First-principles data

Calculations on a randomly mixed alloy of MoxZr1−xSe2 (x = 0.75) [R3m] with r2SCAN+rVV10 yield an average nearest-neighbor distance d(Mo–Se) of 2.54 angstrom and an average nearest-neighbor distance d(Zr–Se) of 2.66 angstrom.
With DFT-r2SCAN, we obtain for a randomly mixed alloy of Hf3GeSi [P4/mbm] an average nearest-neighbor distance d(Hf–Ge) of 2.79 angstrom, an average nearest-neighbor distance d(Hf–Si) of 2.78 angstrom, a ⟨d_NN(Ge–Ge)⟩ of 2.59 angstrom, an average nearest-neighbor distance d(Ge–Si) of 2.54 angstrom and a ⟨d_NN(Si–Si)⟩ of 2.48 angstrom.
Calculations on a randomly mixed alloy of LaTixCo1−xO3 (x = 0.75) [Pnma] with r2SCAN+U yield an average nearest-neighbor distance d(Ti–O) of 2.02 angstrom and an average nearest-neighbor distance d(Co–O) of 2.11 angstrom.
With r2SCAN+rVV10, we obtain for a random alloy of ZnSnSb1.5As0.5 [I-42d] an average nearest-neighbor distance d(Zn–Sb) of 2.62 angstrom, an average nearest-neighbor distance d(Zn–As) of 2.48 angstrom, an average nearest-neighbor distance d(Sn–Sb) of 2.81 angstrom and an average nearest-neighbor distance d(Sn–As) of 2.66 angstrom.
With DFT-r2SCAN, we obtain for a random alloy of La0.733Y0.267Ir3B2 [P6/mmm] an average nearest-neighbor distance d(Y–B) of 3.19 angstrom.
Calculations on a randomly mixed alloy of GdAlxSc1−xO3 (x = 0.125) [Pnma] with DFT-r2SCAN yield an average nearest-neighbor distance d(Al–O) of 1.97 angstrom and an average nearest-neighbor distance d(Sc–O) of 2.10 angstrom.
Calculations on a randomly mixed alloy of PbxGe1−xSe (x = 0.933) [Fm-3m] with r2SCAN+rVV10 yield an average nearest-neighbor distance d(Pb–Se) of 3.07 angstrom and an average nearest-neighbor distance d(Ge–Se) of 2.97 angstrom.
With DFT-r2SCAN, we obtain for a randomly mixed alloy of HfxSn1−xO2 (x = 0.875) [P21/c] an average nearest-neighbor distance d(Hf–O) of 2.15 angstrom and an average nearest-neighbor distance d(Sn–O) of 2.15 angstrom.
With DFT-r2SCAN, we obtain for a randomly mixed alloy of La3Ta0.7Sb0.3O7 [Cmcm] an average nearest-neighbor distance d(Ta–O) of 2.00 angstrom and an average nearest-neighbor distance d(Sb–O) of 2.00 angstrom.
With DFT-r2SCAN, we obtain for a randomly mixed alloy of (GaxY1−x)2O3 (x = 0.9375) [C2/m] an average nearest-neighbor distance d(Ga–O) of 1.94 angstrom and an average nearest-neighbor distance d(Y–O) of 2.16 angstrom.
Calculations on a random alloy of Pb0.75V0.25O [P4/nmm] with r2SCAN+rVV10 yield an average nearest-neighbor distance d(Pb–O) of 2.34 angstrom and an average nearest-neighbor distance d(V–O) of 1.99 angstrom.
With r2SCAN+rVV10, we obtain for a random alloy of MoSTe [P63/mmc] an average nearest-neighbor distance d(Mo–S) of 2.41 angstrom and an average nearest-neighbor distance d(Mo–Te) of 2.71 angstrom.
With DFT-r2SCAN, we obtain for a random alloy of Cr0.5V0.5B [Cmcm] an average nearest-neighbor distance d(Cr–B) of 2.20 angstrom and an average nearest-neighbor distance d(V–B) of 2.22 angstrom.
Calculations on a randomly mixed alloy of (LaxLu1−x)2O3 (x = 0.25) [Ia-3] with DFT-r2SCAN yield an average nearest-neighbor distance d(La–O) of 2.40 angstrom and an average nearest-neighbor distance d(Lu–O) of 2.25 angstrom.
With DFT-r2SCAN, we obtain for a randomly mixed alloy of Ta2Ni0.5Si0.5 [I4/mcm] an average nearest-neighbor distance d(Ta–Ni) of 2.62 angstrom, an average nearest-neighbor distance d(Ta–Si) of 2.65 angstrom, a ⟨d_NN(Ni–Ni)⟩ of 2.44 angstrom, an average nearest-neighbor distance d(Ni–Si) of 2.43 angstrom and a ⟨d_NN(Si–Si)⟩ of 2.56 angstrom.
With r2SCAN+U, we obtain for a randomly mixed alloy of LaVxY1−xO3 (x = 0.625) [Pnma] an average nearest-neighbor distance d(V–O) of 2.05 angstrom and an average nearest-neighbor distance d(Y–O) of 2.22 angstrom.